## yttrium scandium oxide YSc3O6 [Pmn21, orthorhombic]
MACE-MPA-0 (machine-learned potential) results
enthalpy of mixing ΔH_mix from the Pnma end members Sc2O3 and Y2O3: 49.15 meV atom⁻¹